DFT results

| Compound | Space group | Functional | ΔEf [eV/atom] |
|---|---|---|---|
| monoclinic Ba-Co-Ni-Ga compound Ba4Co3NiGa8 | Cm, #8 | DFT (PBEsol) | -0.4 |